First-principles data

According to ωB97M-V//ωB97X-D3(BJ), gaseous GaMe2(OH) (name: hydroxodimethylgallium) (remark: the ion is at best metastable) has a contribution from outside the free atoms' occupied shells to the extra electron's orbital in the optimised anion of 16 % and an rms radius of the added electron's orbital at the anion equilibrium geometry of 2.4 Å.
At the RPBE-D3//r2SCAN+rVV10 level, H2O2 adsorbed on bare MgO(100) (coverage 0.71 per nm², intact) shows an adsorption energy, defined as E(adsorbate/surface) − E(surface) − E(free adsorbate) of -0.89 eV.